DFT results

Q: What does r2SCAN give for Cu1 Ga1 S4 Zn2 [I-42m]?
A: The density is 4.27 g/cm³, the energy above competing phases is 3 meV/atom and the cohesive energy is 3.52 eV/atom.

Q: What does r2SCAN give for the (111) surface of HoPt [Cmcm]?
A: The surface energy is 1.2 J/m2.

Q: What does r2SCAN+rVV10 give for Au2 Bi1 Ca3 [Pnma]?
A: The volume is 27 Å³/atom.

Q: What does r2SCAN+U give for Cr1 Ga1 Ni1 O4 [P4_122]?
A: The largest atomic moment is 2.43 μB, the magnetisation is 0.00 T and the lead of parallel spins over the best other order is -8 meV per magnetic atom.

Q: What does r2SCAN give for N1 Si3 V5 [P6_3/mcm]?
A: The net magnetic moment is 0.0 μB/atom.

Task: estimate the r2SCAN result for the (211) surface of B2 ScAl [Pm-3m].
Answer: work function 3.5 eV

Q: What does r2SCAN give for the (11-22) surface of EuGe2-type BaSi2?
A: The surface energy is 0.5 J/m2.

Task: estimate the r2SCAN result for Ru3 Y1 Zr2 [P-3m1].
Answer: formation energy -0.6 eV/atom

Q: What does r2SCAN+rVV10 give for Ac1 Bi1 Li1 [P4/nmm]?
A: The shear modulus is 28 GPa and the Young's modulus is 69 GPa.

Q: What does r2SCAN give for O1 Zn2 Zr4 [P4/mmm]?
A: The bulk modulus is 128 GPa.

Q: What does r2SCAN give for the (011) surface of Al1 Cd1 Cu1 Te3 [C222_1]?
A: The surface energy is 0.3 J/m2.

Q: What does r2SCAN give for the (010) surface of As1 P1 Si1 Zn1 [Cc]?
A: The ionization energy is 5.6 eV.

Q: What does r2SCAN, of the electrons alone, at long wavelengths give for Cu1 Li1 O1 [I4/mmm]?
A: The birefringence is 0.143 and the refractive index is 2.333.

Task: estimate the r2SCAN result for alpha-Ta2C.
Answer: spin polarisation of the current, negative for the minority spin 0.00 %, lowest plasma frequency of any direction 3.74 eV, highest plasma frequency of any direction 4.13 eV, resistivity times mean free path 22.0 10⁻¹⁶ Ω m², resistivity times mean free path, along the best axis 19.5 10⁻¹⁶ Ω m² and resistivity times mean free path, along the worst axis 23.6 10⁻¹⁶ Ω m²

Q: What does HSE06, on the structure from r2SCAN+rVV10, of the electrons alone, at long wavelengths give for CdGaAsS [Pmn21]?
A: The birefringence in HSE06 is 0.113 and the refractive index in HSE06 is 2.745.

Q: What does r2SCAN give for Al1 Co1 Fe14 [Cmmm]?
A: The formation energy is -0.1 eV/atom.

Q: What does phonons at Γ and the response to a field (r2SCAN) give for Ag1 Al1 Mg2 S4 [I-42m]?
A: The static permittivity, as AMSET was given it is 6.9 and the polar phonon's effective energy is 49 meV.

Task: estimate the PBE0 result for O3 Sr1 Zn2 [Cmc2_1].
Answer: calculated least direct gap 4.01 eV, density 5.17 g/cm³ and energy above competing phases 9 meV/atom

Q: What does r2SCAN give for Ba2 Nb4 O9 Ta1 [P4/mmm]?
A: The root-mean-square Fermi velocity is 5.92 10⁵ m/s, the plasma frequency along a is 3.69 eV, the plasma frequency along b is 3.69 eV and the plasma frequency along c is 0.87 eV.

Q: What does r2SCAN+rVV10 give for N1 Sb1 Sr3 [P6_3/mmc]?
A: The volume is 28 Å³/atom.

Task: estimate the r2SCAN result for Ba6 In2 O1 [P2_1/c].
Answer: formation energy -0.9 eV/atom

Q: What does r2SCAN give for rhombohedral LaAlO3 (gap: HSE06, wavelength: 589, thickness: 500)?
A: The calculated Kane energy of the transition across the least direct gap is 0.02 eV.

Q: What does r2SCAN give for the (110) surface of O3 Te1 Zn4 [I-42m]?
A: The surface energy is 0.5 J/m2.

Task: estimate the r2SCAN+rVV10 result for As4 Ga4 S1 Zn1 [R3m].
Answer: shear modulus 45 GPa and Young's modulus 113 GPa

Task: estimate the r2SCAN result for the (312) surface of Be1 Fe2 [I4/mcm].
Answer: surface energy 2.6 J/m2

Q: What does r2SCAN+rVV10 give for As2 Ga2 Te5 [C2/m]?
A: The density is 6.05 g/cm³, the energy above competing phases is 102 meV/atom and the cohesive energy is 2.85 eV/atom.

Task: estimate the HSE06 result for RbSH [P21/m].
Answer: calculated band gap 4.3 eV

Q: What does HSE06 give for double perovskite Sr2CdWO6 [P2_1/c]?
A: The net magnetic moment is 0.0 μB/atom.

Q: What does r2SCAN give for Pd2 Sc1 [Fddd]?
A: The volume is 17 Å³/atom.

Task: estimate the r2SCAN result for half-Heusler HfNiSn.
Answer: formation energy -0.7 eV/atom

Task: estimate the r2SCAN result for the (11-26) surface of Ti3 W13 [R-3m].
Answer: surface energy 3.6 J/m2

Q: What does r2SCAN give for the (10-13) surface of Na1 S3 Sc2 [P-3m1]?
A: The work function is 2.7 eV.